First-principles data

Task: estimate the MACE-MPA-0 (machine-learned potential) result for Ce2CoRuSi2 (P-4m2).
Answer: bulk modulus K 68 GPa

Q: What does DFT-r2SCAN give for rhombohedral ZnRu<sub>4</sub>Ta<sub>3</sub> (R-3m)?
A: The bulk modulus K is 259 GPa.